At the r2SCAN+U level, LiV$_2$O$_5$ [Pmn2$_1$] shows a G of 31 GPa and a Young's modulus (Y) of 79 GPa.